First-principles data

With r2SCAN+rVV10, we obtain for BiSn3 [P4/mmm] a plasma frequency of 9.30 eV, an rms electron group velocity at EF of 13.6 ×10⁵ m/s, an electrical resistivity times electron MFP of 8.08 ×10⁻¹⁶ Ω m², a minimum unscreened plasma frequency of 8.72 eV, an ωp,max of 9.57 eV and a resistivity–mean free path product along the best axis of 7.66 ×10⁻¹⁶ Ω m².

Calculations on BaZnF6 [R-3m] with HSE06 yield a calculated bandgap energy of 1.9 eV.